With r2SCAN meta-GGA, we obtain for Mg₂O₈Se₃ in C2/c an average Bader charge of Mg of 1.78 e, an average Bader charge of Se of 2.09 e and an average Bader charge of O of -1.23 e.

Calculations on AgCrS₄Tl₂ in C2/c with r2SCAN+rVV10 yield an average Bader charge of Tl of 0.65 e, an average Bader charge of Ag of 0.41 e, an average Bader charge of Cr of 1.32 e and an average Bader charge of S of -0.76 e.

Calculations on siliceous ferrierite (silica) in Immm with r2SCAN meta-GGA yield an average Bader charge of Si of 3.37 e and an average Bader charge of O of -1.69 e.

Calculations on FeHf₆Sb₂ in P6̄2m with r2SCAN meta-GGA yield an average Bader charge of Hf of 0.96 e, an average Bader charge of Fe of -2.10 e and an average Bader charge of Sb of -1.82 e.

Calculations on AgBa₂Ge₃Zn₄ in P4̄m2 with r2SCAN meta-GGA yield an average Bader charge of Ba of 1.23 e, an average Bader charge of Ag of -0.39 e, an average Bader charge of Zn of 0.09 e and an average Bader charge of Ge of -0.81 e.

With r2SCAN meta-GGA, we obtain for CoSiW in Pnma an average Bader charge of W of 0.65 e, an average Bader charge of Co of -0.55 e and an average Bader charge of Si of -0.10 e.

With r2SCAN meta-GGA, we obtain for Rh₃VZn₂ in P4/mmm an average Bader charge of V of 1.26 e, an average Bader charge of Rh of -0.70 e and an average Bader charge of Zn of 0.42 e.

Calculations on CuF₆Mn in P1̄ with r2SCAN+U yield an average Bader charge of Cu of 1.54 e, an average Bader charge of Mn of 2.29 e and an average Bader charge of F of -0.64 e.

With r2SCAN+rVV10, we obtain for C₁₆H₁₁NOS in Cc an average Bader charge of C of 0.10 e, an average Bader charge of H of 0.07 e, an average Bader charge of O of -1.18 e, an average Bader charge of N of -1.29 e and an average Bader charge of S of 0.17 e.

With r2SCAN+rVV10, we obtain for GeLuRbS₃ in P2₁/m an average Bader charge of Rb of 0.83 e, an average Bader charge of Lu of 1.97 e, an average Bader charge of Ge of 0.75 e and an average Bader charge of S of -1.18 e.

With r2SCAN meta-GGA, we obtain for AuSn₂SrZn in I4̄m2 an average Bader charge of Sr of 1.42 e, an average Bader charge of Au of -0.94 e, an average Bader charge of Zn of 0.07 e and an average Bader charge of Sn of -0.27 e.

With r2SCAN meta-GGA, we obtain for Ag₂GaMg₇ in P3m1 an average Bader charge of Mg of 1.40 e, an average Bader charge of Ag of -3.27 e and an average Bader charge of Ga of -3.25 e.

Calculations on F₈Rb₂Ti in C2/m with r2SCAN meta-GGA yield an average Bader charge of Rb of 0.93 e, an average Bader charge of Ti of 2.53 e and an average Bader charge of F of -0.55 e.

Calculations on Ba3Ti2VO9 in C2/m with r2SCAN+U yield an average Bader charge of Ba of 1.58 e, an average Bader charge of Ti of 2.35 e, an average Bader charge of V of 2.20 e and an average Bader charge of O of -1.29 e.

Calculations on CeISi in P3̄m1 with r2SCAN+rVV10 yield an average Bader charge of Ce of 1.47 e, an average Bader charge of Si of -0.83 e and an average Bader charge of I of -0.65 e.

With r2SCAN meta-GGA, we obtain for CInZr₂ MAX phase an average Bader charge of Zr of 1.60 e, an average Bader charge of In of -0.96 e and an average Bader charge of C of -2.24 e.

Calculations on Br₆Sn₂Zn in C2/c with r2SCAN+rVV10 yield an average Bader charge of Zn of 1.04 e, an average Bader charge of Sn of 1.16 e and an average Bader charge of Br of -0.56 e.

With r2SCAN+U, we obtain for Ag₂Fe₂MnO₁₂P₃ in C2/c an average Bader charge of Ag of 0.73 e, an average Bader charge of Mn of 1.61 e, an average Bader charge of Fe of 1.81 e, an average Bader charge of P of 3.87 e and an average Bader charge of O of -1.53 e.

Calculations on GaRu₅Si₂Zr₂ in P4/mbm with r2SCAN meta-GGA yield an average Bader charge of Zr of 1.72 e, an average Bader charge of Ru of -1.03 e, an average Bader charge of Ga of 0.33 e and an average Bader charge of Si of 0.68 e.

With r2SCAN meta-GGA, we obtain for Sb6O13 in Imm2 an average Bader charge of Sb of 2.77 e and an average Bader charge of O of -1.28 e.

With r2SCAN meta-GGA, we obtain for Au₄Hf₃ in I4/mmm an average Bader charge of Hf of 1.37 e and an average Bader charge of Au of -1.00 e.

Calculations on IrPd₂Zn₅ in I4/mmm with r2SCAN meta-GGA yield an average Bader charge of Ir of -1.05 e, an average Bader charge of Pd of -0.46 e and an average Bader charge of Zn of 0.39 e.

With r2SCAN+U, we obtain for Cl₆HPuRb₂ in P1̄ an average Bader charge of Rb of 0.88 e, an average Bader charge of Pu of 2.07 e, an average Bader charge of H of 0.44 e and an average Bader charge of Cl of -0.71 e.

Calculations on C₁₆H₁₄BaO₈ in C2/c with r2SCAN+rVV10 yield an average Bader charge of Ba of 1.71 e, an average Bader charge of H of 0.24 e, an average Bader charge of C of 0.31 e and an average Bader charge of O of -1.26 e.

With r2SCAN meta-GGA, we obtain for Al₃MoSc₄ in I4/mmm an average Bader charge of Sc of 1.35 e, an average Bader charge of Mo of -1.68 e and an average Bader charge of Al of -1.24 e.

Calculations on C₂Cs₂Pd in P3̄m1 with r2SCAN meta-GGA yield an average Bader charge of Cs of 0.76 e, an average Bader charge of Pd of -0.26 e and an average Bader charge of C of -0.64 e.

With r2SCAN meta-GGA, we obtain for La₃Pt₆Zn₂ in Im3̄m an average Bader charge of La of 1.44 e, an average Bader charge of Pt of -0.83 e and an average Bader charge of Zn of 0.38 e.

Calculations on LaCF in C2/m with r2SCAN meta-GGA yield an average Bader charge of La of 1.94 e, an average Bader charge of C of -1.09 e and an average Bader charge of F of -0.85 e.

Calculations on Ti2Mn5AlB2 in P4/mbm with r2SCAN meta-GGA yield an average Bader charge of Ti of 1.35 e, an average Bader charge of Mn of -0.24 e, an average Bader charge of Al of 0.77 e and an average Bader charge of B of -1.14 e.

With r2SCAN meta-GGA, we obtain for In₃S₈Sc₃Ti in R3̄m an average Bader charge of Sc of 1.85 e, an average Bader charge of In of 0.76 e, an average Bader charge of Ti of 1.88 e and an average Bader charge of S of -1.21 e.

With r2SCAN+rVV10, we obtain for C₇H₈O₃S in P2₁2₁2₁ an average Bader charge of C of 0.30 e, an average Bader charge of H of 0.14 e, an average Bader charge of O of -1.16 e and an average Bader charge of S of 0.27 e.

With r2SCAN+U, we obtain for CaCrO₃ in C2/c an average Bader charge of Ca of 1.61 e, an average Bader charge of Cr of 2.09 e and an average Bader charge of O of -1.23 e.